Simulation summary

Pd5Au2O8 (P2_1/c), (011)-oriented surface / PBEsol / surface energy 1.04 J/m2
Sb3Te2 (R-3m), (01-12) surface / r2SCAN+rVV10 / surface energy 0.29 J/m2
Sr2MgTeO6 (C2/m), (11-2)-oriented surface / r2SCAN / surface energy 1.36 J/m2
Hg2TeF5 (Cm) / r2SCAN, for the best-conducting or the mean polarisation / photon energy at which transitions between bands give an ε2 of 1 for the best-conducting or the mean polarisation 5.34 eV / energy of the lowest plasmon for the best-conducting or the mean polarisation 3.25 eV